First-principles data

When the reaction Ir(CO)* → Ir* + CO* on Ir(211) is calculated with harmonic transition-state theory on RPBE//rev-vdW-DF2, the decadic logarithm of the forward rate coefficient in s⁻¹ at 200 °C is 7.1, the decadic logarithm of the forward rate coefficient in s⁻¹ at 300 °C is 8.1, the decadic logarithm of the forward rate coefficient in s⁻¹ at 400 °C is 8.8 and the log₁₀(k_−1/s⁻¹), reverse step, per site with θ = 1 for each reacting adsorbate, T = 300 °C is 8.1.
When SiHI* → SiH* + I* on Co/Si-terminated CoSi(100) is calculated with harmonic transition-state theory on RPBE//rev-vdW-DF2 (remark: a bond is so stretched that an adsorbate may be little more than its pieces), the decadic logarithm of the forward rate coefficient in s⁻¹ at 200 °C is 9.4, the decadic logarithm of the forward rate coefficient in s⁻¹ at 300 °C is 9.8 and the decadic logarithm of the forward rate coefficient in s⁻¹ at 400 °C is 10.1.
We ran harmonic transition-state theory on rev-vdW-DF2 on CH₃CH(CH₂)OH* → CH₃C(CH₂)OH* + H* on Ni(111) (remark: this method missed its lab check on barriers) and found that its decadic logarithm of the forward rate coefficient in s⁻¹ at 200 °C is 11.0, its decadic logarithm of the forward rate coefficient in s⁻¹ at 300 °C is 11.4, its decadic logarithm of the forward rate coefficient in s⁻¹ at 400 °C is 11.6 and its log₁₀(k_−1/s⁻¹), reverse step, per site with θ = 1 for each reacting adsorbate, T = 300 °C is 6.3.
We ran harmonic transition-state theory on r2SCAN+rVV10//rev-vdW-DF2 on the reaction Si2H6* → 2 SiH3* on Si-terminated IrSi(011) (axes b < a < c) (remark: the same calculation in rev-vdW-DF2 missed its lab check on barriers; it probably has a faster way to split; only an estimate, as no saddle converged; further bonds break past the saddle) and found that its decadic logarithm of the forward rate coefficient in s⁻¹ at 200 °C is 6.9, its decadic logarithm of the forward rate coefficient in s⁻¹ at 300 °C is 7.7, its decadic logarithm of the forward rate coefficient in s⁻¹ at 400 °C is 8.3, its log₁₀(k_−1/s⁻¹), reverse step, per site with θ = 1 for each reacting adsorbate, T = 300 °C is -16.1 and its log10 of the reactive sticking probability at 300 °C is -3.3.
When the reaction Ru(dmbd)* + O* → Ru* + CH3C(CH2)C(CH2)(CH3)O* on Ru(10-11) (dmbd: 2,3-dimethylbutadiene) is calculated with harmonic transition-state theory on r2SCAN+rVV10//rev-vdW-DF2 (remark: the same calculation in rev-vdW-DF2 missed its lab check on barriers; the saddle is only one stage's, and another may be higher; DFT didn't follow the whole path), the log10 of the forward rate constant in site⁻¹ s⁻¹ at 200 °C and unit coverages is -17.8, the log10 of the forward rate constant in site⁻¹ s⁻¹ at 300 °C and unit coverages is -12.6, the log10 of the forward rate constant in site⁻¹ s⁻¹ at 400 °C and unit coverages is -9.0 and the log₁₀(k_−1/s⁻¹), reverse step, per site with θ = 1 for each reacting adsorbate, T = 300 °C is -3.0.
We ran harmonic transition-state theory on RPBE//rev-vdW-DF2 on the decomposition of surface-bound CH₃C(CH)NCCH₃ to surface-bound CH₃C(CH)N and CH₃C on silicon-terminated CoSi₂(111) and found that its decadic logarithm of the forward rate coefficient in s⁻¹ at 200 °C is 5.0, its decadic logarithm of the forward rate coefficient in s⁻¹ at 300 °C is 6.5, its decadic logarithm of the forward rate coefficient in s⁻¹ at 400 °C is 7.6 and its log₁₀(k_−1/s⁻¹), reverse step, per site with θ = 1 for each reacting adsorbate, T = 300 °C is 6.0.
We ran harmonic transition-state theory on r2SCAN+rVV10//rev-vdW-DF2 on the reaction CH₃CH* + O* → CH₂CH* + OH* on the Cu(111) surface (remark: the same calculation in rev-vdW-DF2 missed its lab check on barriers) and found that its log10 of the forward rate constant in site⁻¹ s⁻¹ at 200 °C and unit coverages is 5.7, its log10 of the forward rate constant in site⁻¹ s⁻¹ at 300 °C and unit coverages is 6.9, its log10 of the forward rate constant in site⁻¹ s⁻¹ at 400 °C and unit coverages is 7.8 and its log₁₀(k_−1/s⁻¹), reverse step, per site with θ = 1 for each reacting adsorbate, T = 300 °C is 2.2.
When the dissociation of Ta(NH₃)Br₄* into Ta(NH₂)Br₄* and H* on N-terminated ε-TaN(10-11) is calculated with harmonic transition-state theory on rev-vdW-DF2 (remark: this method missed its lab check on barriers; a reactant or product has no intact minimum), the decadic logarithm of the forward rate coefficient in s⁻¹ at 200 °C is 2.3, the decadic logarithm of the forward rate coefficient in s⁻¹ at 300 °C is 4.1 and the decadic logarithm of the forward rate coefficient in s⁻¹ at 400 °C is 5.4.
When bond scission in adsorbed SiBrI yielding SiBr* + I* on the Si/Ti-terminated (131) plane of the C54 polymorph of TiSi₂ (Miller indices for a < b < c) is calculated with harmonic transition-state theory on rev-vdW-DF2 (remark: this method missed its lab check on barriers; a bond is so stretched that an adsorbate may be little more than its pieces; a lower path, on which other bonds change too, may exist; the barrier may be far too high, as the path may not begin at the reactant's lowest pose; the path may not begin at the reactant's pose), the decadic logarithm of the forward rate coefficient in s⁻¹ at 200 °C is 1.6, the decadic logarithm of the forward rate coefficient in s⁻¹ at 300 °C is 3.6 and the decadic logarithm of the forward rate coefficient in s⁻¹ at 400 °C is 5.0.
We ran harmonic transition-state theory on RPBE//rev-vdW-DF2 on the reaction Mo(EtCp)2* + O* → Mo(cyclo[C(CHCH3)CHCHCHCH])(EtCp)* + OH* on Mo(110) (remark: the barrier may be too low, as DFT didn't follow the whole path) and found that its log10 of the forward rate constant in site⁻¹ s⁻¹ at 200 °C and unit coverages is -10.6, its log10 of the forward rate constant in site⁻¹ s⁻¹ at 300 °C and unit coverages is -6.6, its log10 of the forward rate constant in site⁻¹ s⁻¹ at 400 °C and unit coverages is -3.8 and its log₁₀(k_−1/s⁻¹), reverse step, per site with θ = 1 for each reacting adsorbate, T = 300 °C is -1.5.
We ran harmonic transition-state theory on optB88-vdW//rev-vdW-DF2 on the reaction WF₂* + H* → WF* + HF* on the W(110) surface (remark: the same calculation in rev-vdW-DF2 missed its lab check on barriers; only an estimate, as no saddle converged) and found that its log10 of the forward rate constant in site⁻¹ s⁻¹ at 200 °C and unit coverages is -7.2, its log10 of the forward rate constant in site⁻¹ s⁻¹ at 300 °C and unit coverages is -3.5, its log10 of the forward rate constant in site⁻¹ s⁻¹ at 400 °C and unit coverages is -0.9 and its log₁₀(k_−1/s⁻¹), reverse step, per site with θ = 1 for each reacting adsorbate, T = 300 °C is 11.2.
When the reaction HI* + O* → OH* + I* on Al-terminated γ-TiAl(110) is calculated with harmonic transition-state theory on optB88-vdW//rev-vdW-DF2 (remark: the same calculation in rev-vdW-DF2 missed its lab check on barriers), the log10 of the forward rate constant in site⁻¹ s⁻¹ at 200 °C and unit coverages is 10.7, the log10 of the forward rate constant in site⁻¹ s⁻¹ at 300 °C and unit coverages is 10.9 and the log10 of the forward rate constant in site⁻¹ s⁻¹ at 400 °C and unit coverages is 11.1.
When the reaction of adsorbed N,N'-dimethylacetamidinate with adsorbed H₂O to give adsorbed N,N'-dimethylacetamidine and adsorbed OH on Rh(111) (HMe-amd: N,N'-dimethylacetamidine, Me-amd: N,N'-dimethylacetamidinate) is calculated with harmonic transition-state theory on r2SCAN+rVV10//rev-vdW-DF2 (remark: the same calculation in rev-vdW-DF2 missed its lab check on barriers; the slab's lower magnetic state isn't used), the log10 of the forward rate constant in site⁻¹ s⁻¹ at 200 °C and unit coverages is 9.1, the log10 of the forward rate constant in site⁻¹ s⁻¹ at 300 °C and unit coverages is 9.2, the log10 of the forward rate constant in site⁻¹ s⁻¹ at 400 °C and unit coverages is 9.2 and the log₁₀(k_−1/s⁻¹), reverse step, per site with θ = 1 for each reacting adsorbate, T = 300 °C is 11.4.
When SiI₂CH₃* → CH₃* + SiI₂* on the Si-terminated ZrSi₂(021) surface (c < a < b) is calculated with harmonic transition-state theory on RPBE//rev-vdW-DF2 (remark: only an estimate, as no saddle converged), the decadic logarithm of the forward rate coefficient in s⁻¹ at 200 °C is -2.5, the decadic logarithm of the forward rate coefficient in s⁻¹ at 300 °C is 0.1, the decadic logarithm of the forward rate coefficient in s⁻¹ at 400 °C is 2.0 and the log₁₀(k_−1/s⁻¹), reverse step, per site with θ = 1 for each reacting adsorbate, T = 300 °C is -2.9.
We ran harmonic transition-state theory on optB88-vdW//rev-vdW-DF2 on *NH₃ → *NH₂ + *H on NiSi₂(111) (Si-terminated) (remark: the same calculation in rev-vdW-DF2 missed its lab check on barriers) and found that its decadic logarithm of the forward rate coefficient in s⁻¹ at 200 °C is 5.0, its decadic logarithm of the forward rate coefficient in s⁻¹ at 300 °C is 6.2, its decadic logarithm of the forward rate coefficient in s⁻¹ at 400 °C is 7.1, its log₁₀(k_−1/s⁻¹), reverse step, per site with θ = 1 for each reacting adsorbate, T = 300 °C is 1.7 and its log10 of the reactive sticking probability at 300 °C is -3.3.
When C₂H₆* → C₂H₅* + H* on Hf/N-terminated HfN(100) is calculated with harmonic transition-state theory on RPBE//rev-vdW-DF2 (remark: the program warned about an electronic state; the reactant is unbound in this method, so this means little), the decadic logarithm of the forward rate coefficient in s⁻¹ at 200 °C is -2.6, the decadic logarithm of the forward rate coefficient in s⁻¹ at 300 °C is -0.1 and the decadic logarithm of the forward rate coefficient in s⁻¹ at 400 °C is 1.6.
We ran harmonic transition-state theory on optB88-vdW//rev-vdW-DF2 on the dissociation of Mo(HF)NF* into MoNF* and HF* on Mo/N-terminated β-Mo₂N(001) (remark: the same calculation in rev-vdW-DF2 missed its lab check on barriers; no saddle, as the path falls straight to the products) and found that its decadic logarithm of the forward rate coefficient in s⁻¹ at 200 °C is 12.2, its decadic logarithm of the forward rate coefficient in s⁻¹ at 300 °C is 12.3 and its decadic logarithm of the forward rate coefficient in s⁻¹ at 400 °C is 12.4.
When Ti(NH₃)I* → Ti(NH₂)I* + H* on N/Ti-terminated TiN(100) is calculated with harmonic transition-state theory on r2SCAN+rVV10//rev-vdW-DF2 (remark: the same calculation in rev-vdW-DF2 missed its lab check on barriers), the decadic logarithm of the forward rate coefficient in s⁻¹ at 200 °C is 7.5, the decadic logarithm of the forward rate coefficient in s⁻¹ at 300 °C is 8.2, the decadic logarithm of the forward rate coefficient in s⁻¹ at 400 °C is 8.8 and the log₁₀(k_−1/s⁻¹), reverse step, per site with θ = 1 for each reacting adsorbate, T = 300 °C is -0.3.
When the reaction CO* → C* + O* on Si-terminated tetragonal WSi2(112) is calculated with harmonic transition-state theory on r2SCAN+rVV10//rev-vdW-DF2 (remark: the same calculation in rev-vdW-DF2 missed its lab check on barriers; the surface itself rearranges), the decadic logarithm of the forward rate coefficient in s⁻¹ at 200 °C is 4.6, the decadic logarithm of the forward rate coefficient in s⁻¹ at 300 °C is 5.9, the decadic logarithm of the forward rate coefficient in s⁻¹ at 400 °C is 6.8, the log₁₀(k_−1/s⁻¹), reverse step, per site with θ = 1 for each reacting adsorbate, T = 300 °C is -1.6 and the log10 of the reactive sticking probability at 300 °C is -3.4.
We ran harmonic transition-state theory on r2SCAN+rVV10//rev-vdW-DF2 on the reaction SiH3Cl* → SiH3* + Cl* on Si-terminated PtSi(011) (axes b < a < c) (remark: the same calculation in rev-vdW-DF2 missed its lab check on barriers) and found that its decadic logarithm of the forward rate coefficient in s⁻¹ at 200 °C is 7.4, its decadic logarithm of the forward rate coefficient in s⁻¹ at 300 °C is 8.2, its decadic logarithm of the forward rate coefficient in s⁻¹ at 400 °C is 8.7, its log₁₀(k_−1/s⁻¹), reverse step, per site with θ = 1 for each reacting adsorbate, T = 300 °C is -5.7 and its log10 of the reactive sticking probability at 300 °C is -4.0.
We ran harmonic transition-state theory on optB88-vdW//rev-vdW-DF2 on the surface reaction Al(CH₃)₃(ads) + TiBr₄(ads) → Al(CH₃)₃Br(ads) + TiBr₃(ads) on Al-terminated Al₃Ti(110) (remark: the same calculation in rev-vdW-DF2 missed its lab check on barriers; the program warned about an electronic state) and found that its log10 of the forward rate constant in site⁻¹ s⁻¹ at 200 °C and unit coverages is 2.3, its log10 of the forward rate constant in site⁻¹ s⁻¹ at 300 °C and unit coverages is 4.2, its log10 of the forward rate constant in site⁻¹ s⁻¹ at 400 °C and unit coverages is 5.5 and its log₁₀(k_−1/s⁻¹), reverse step, per site with θ = 1 for each reacting adsorbate, T = 300 °C is 5.3.
We ran harmonic transition-state theory on rev-vdW-DF2 on the reaction AlCl* + H* → Al* + HCl* on Al/Ir-terminated IrAl(110) (remark: this method missed its lab check on barriers) and found that its log10 of the forward rate constant in site⁻¹ s⁻¹ at 200 °C and unit coverages is -12.8, its log10 of the forward rate constant in site⁻¹ s⁻¹ at 300 °C and unit coverages is -8.3, its log10 of the forward rate constant in site⁻¹ s⁻¹ at 400 °C and unit coverages is -5.2 and its log₁₀(k_−1/s⁻¹), reverse step, per site with θ = 1 for each reacting adsorbate, T = 300 °C is 12.3.
We ran harmonic transition-state theory on RPBE//rev-vdW-DF2 on CH₄* dissociation to CH₃* + H* over the Ru/Si-terminated CsCl-type RuSi(110) slab and found that its decadic logarithm of the forward rate coefficient in s⁻¹ at 200 °C is -2.3, its decadic logarithm of the forward rate coefficient in s⁻¹ at 300 °C is -0.1, its decadic logarithm of the forward rate coefficient in s⁻¹ at 400 °C is 1.5, its log₁₀(k_−1/s⁻¹), reverse step, per site with θ = 1 for each reacting adsorbate, T = 300 °C is 8.6 and its log10 of the reactive sticking probability at 300 °C is -13.3.
We ran harmonic transition-state theory on RPBE//rev-vdW-DF2 on *SiI₂N(CH₃)₂ → *SiIN(CH₃)₂ + *I on Mo₃Si(110) (Si-terminated) (remark: the saddle has no imaginary mode on a rigid slab) and found that its decadic logarithm of the forward rate coefficient in s⁻¹ at 200 °C is 11.2, its decadic logarithm of the forward rate coefficient in s⁻¹ at 300 °C is 11.3, its decadic logarithm of the forward rate coefficient in s⁻¹ at 400 °C is 11.3 and its log₁₀(k_−1/s⁻¹), reverse step, per site with θ = 1 for each reacting adsorbate, T = 300 °C is 13.1.